DFT results

CoGe (Pnma, #62) / GGA-PBEsol / near-Fermi-level density of states (DOS, window half-width ≈ 0.2 eV): 0.745 states/eV per atom
PbSi3C2Ge2 (P3m1) / GFN1-xTB (tight binding) / near-Fermi-level density of states (DOS, window half-width ≈ 0.2 eV): 0.208 states/eV per atom